First-principles data

Task: estimate the DFT (r2SCAN) result for Ni$_3$Au$_2$Zn$_3$ (space group P$\bar{4}$m2).
Answer: lattice parameter a 3.752 Å, lattice parameter c 7.527 Å, volumetric mass density 12.00 g/cc, mean nearest-neighbour (NN) spacing 2.624 Å, shortest Au–X distance (X in the first shell) 2.612 Å and distance from gold to the furthest atom in its first coordination sphere 2.703 Å

Q: What does DFT (r2SCAN) give for Cs$_4$Mg$_2$Cd$_2$Sb$_3$As (space group Fmm2) (at 1.5 GPa)?
A: The lattice parameter a is 9.553 Å, the lattice parameter b is 9.591 Å, the lattice parameter c is 17.50 Å, the volumetric mass density is 5.160 g/cc, the mean nearest-neighbour (NN) spacing is 3.119 Å and the shortest Sb–X distance (X in the first shell) is 2.906 Å.

Q: What does r²SCAN+rVV10 give for carbon dioxide (CO$_2$) (space group P4$_2$/mnm) (at 6 GPa)?
A: The lattice parameter a is 3.812 Å, the lattice parameter c is 4.373 Å, the volumetric mass density is 2.301 g/cc, the mean nearest-neighbour (NN) spacing is 1.158 Å, the shortest C–X distance (X in the first shell) is 1.158 Å and the distance from carbon to the furthest atom in its first coordination sphere is 1.158 Å.
Experimentally, CO2 (solid, Pa-3) at ambient pressure has a density of 1530 kg/m³ (194 K).

Q: What does HSE06+D3 give for lutetium triiodide (LuI$_3$) (space group P6$_3$/m)?
A: The lattice parameter a is 10.48 Å, the lattice parameter c is 3.932 Å, the volumetric mass density is 4.936 g/cc, the mean nearest-neighbour (NN) spacing is 3.005 Å, the shortest I–X distance (X in the first shell) is 3.005 Å and the distance from iodine to the furthest atom in its first coordination sphere is 3.005 Å.
In the lab, LuI3 (R-3) shows a density of 5.68 g/cm³.